r²SCAN+rVV10 gives an unsupported (100) nanosheet comprising 6 cationic layers of antipolar Pbca-Hf0.5Zr0.5O2 (indexing cell: 10.0 × 5.2 × 5.1 Å, cation order: alternating Hf/Zr planes, H2O coverage: 1 per 27 Å² cell on each face) (remark: the same calculation in HSE06 missed its lab check; sensitive to the arrangement of H; the k-mesh can miss a band edge) an ionisation potential from the bulk valence band maximum averaged over the two faces of 6.97 eV.
r²SCAN+rVV10 predicts that a free-standing ZrO2 slab (parent phase: polar orthorhombic Pca21, orientation: (011), cation layers: 8) (polar along c, 1×2 lateral cell, O²⁻ excess on the positive face and equal deficit on the negative face, each 1 per 76 Å²) (remark: not checked against measurements; the k-mesh can miss a band edge) has an ionisation energy of the positively polarised face of 5.67 eV, a VBM depth below the vacuum level of the negative polar face of 5.89 eV, an electron affinity (EA) on the face with positive polarisation charge of 2.39 eV, an electron affinity of the negative polar surface of 2.61 eV and a calculated electronic band gap (counting any surface states) of 3.28 eV.
r²SCAN+rVV10 predicts that a free-standing (010) film of 6 cation layers cut from monoclinic (P21/c) HfO2 (2×1 cell, bare) (remark: the same calculation in HSE06 missed its lab check; the k-mesh can miss a band edge) has an ionisation potential from the bulk valence band maximum averaged over the two faces of 8.27 eV.